DFT results

Q: What does ωB97X-D3(BJ) give for the gas-phase protolysis WO(OH)F3 + H2O → WO(OH)2F2 + HF?
A: The W-O distance (new bond in the first product) is 1.86 Å, the W-O Mayer bond order (new bond in the first product) is 1.19, the Hirshfeld charge on the W in the first product is 0.94 e, the H-F distance (new bond in the second product) is 0.93 Å and the H-F Mayer bond order (new bond in the second product) is 0.97.

Q: What does ωB97X-D3(BJ) give for the gas-phase conversion of W(OH)2Cl4 to W(OH)3Cl3 via protonolysis by H2O with release of HCl?
A: The W-O distance (new bond in the first product) is 1.85 Å, the W-O Mayer bond order (new bond in the first product) is 1.23, the Hirshfeld charge on the W in the first product is 0.75 e, the H-Cl distance (new bond in the second product) is 1.28 Å and the H-Cl Mayer bond order (new bond in the second product) is 0.99.